DFT results

crystal	symmetry	system	method	remark	result
AlB2-type TaB2	P6/mmm	-	TASK	not checked against measurements	S_F, summed over both spins 53.1 Å⁻²; average carrier speed at the Fermi level 10.7 ×10⁵ m/s; DOS at E_F 0.299 states/(eV atom)
reaction cyclo[CCCHCHCH]* → CHCHCHCC* on Mo/N-terminated β-Mo2N(001)	-	-	optB88-vdW//rev-vdW-DF2	not checked against measurements	reaction energy for separately adsorbed reactants and products 0.01 eV
gas-phase dissociation SiEtF → SiF + C2H5	-	-	CCSD(T)//ωB97X-D3(BJ)	not checked against measurements	bond dissociation energy (BDE) at 0 K 3.03 eV
pristine W(110)	-	reaction [C6H5N]H* + Hf(MeCp)2Me(OMe) → [C6H5N]Hf(MeCp)2(OMe)* + CH4 (Hf(MeCp)2Me(OMe) = methoxo(methyl)bis(methylcyclopentadienyl)hafnium) at a full inhibitor layer of aniline (bound by aniline → C6H6N* + ½ H2; 2.0 per nm²), 1.48 nm² cell	r2SCAN+rVV10	not checked against measurements	reaction energy from the separated reactants to the adsorbed products -2.03 eV; net reaction energy with reactants and products at infinite separation -1.76 eV